Simulation summary

KNaMnF4 (I4mm) was studied in PW91, where its net spin moment equals 0.00 μB/atom. ordered WS1.5Se0.5 (P3m1) was studied in DFT-HSE06, where its calculated bandgap equals 1.50 eV. Within HSE06@PBE, La2YTaO7 (Cmmm) (under an applied pressure of 2.5 GPa) is found to have a calculated bandgap of 4.81 eV. Zn4Ga2O7 (P63/mmc) was studied in DFT-PBEsol, where its ΔHf equals -1.63 eV atom⁻¹. Zr2V3C2N3 (I4mm) was studied in DFT (LDA), where its density of electronic states g(E) within roughly 0.2 eV on either side of the Fermi level equals 0.697 states/eV per atom. NaCl-type copper monoxide was studied in DFT-PBE, where its elastic constant C44 equals 49.09 GPa. MoTa3Co8 (P3m1) was studied in DFT (LDA), where its ΔHf equals -0.26 eV atom⁻¹. Within DFT (LDA), TiBi2AlO6 (R-3) (+2.4% biaxial strain parallel to (0001)) is found to have a density of electronic states g(E) within roughly 0.2 eV on either side of the Fermi level of 0.275 states/eV per atom. In the lab, LiF (NaCl structure, Fm-3m) at ambient pressure shows a band gap of 13.6 eV. Within PBE+D4, lithium fluoride (Fm-3m) (under an applied pressure of 6 GPa) is found to have a calculated bandgap of 9.53 eV. Within PET-OMAD-S (machine-learned potential), TaNbO5 (I4mm) (under an applied pressure of 8 GPa) is found to have a volume of 17.8 Å³/atom. Ba2ZrTiO6 (Fm-3m) (+1.5% biaxial strain in the (001) plane) was studied in rigid-ion Morse (force field), where its energy relative to the unstrained structure equals 4.944 meV per atom and its average in-plane stress (tensile positive) equals 3.738 GPa. Ru4CoSiP2 (Pbam) was studied in DFT-PBE, where its volume equals 13.1 Å³/atom. Within MEAM (force field), Fe2CoNi (P4/mmm) is found to have a volume of 11.6 Å³/atom. Within HSE06@PBE, a sheet of indium(II) sulfide (+0.75% in-plane uniaxial strain perpendicular to the shortest lattice vector) is found to have a calculated bandgap of 2.75 eV. ordered Sc0.4In0.2Ga0.4N (R-3m) was studied in LAK, where its electron effective mass m* equals 0.51 mₑ. Within DFT (LDA), Ca3Cu2O4Cl2 (I4/mmm) is found to have a density of electronic states g(E) within roughly 0.4 eV on either side of the Fermi level of 0.142 states/eV per atom.